Calculations on RhO(chd)* → Rh(chd)* + O* on the Rh(100) surface (chd: 1,3-cyclohexadiene) with rev-vdW-DF2 yield a transition-state Rh–O bond length for the bond being broken of 2.46 Å, an abs(ν_imag) at the TS, rigid slab of 169 cm⁻¹, a net atomic Bader charges summed over the adsorbate in the transition state of -0.73 e and a zero-point energy correction to the forward activation energy of -0.03 eV.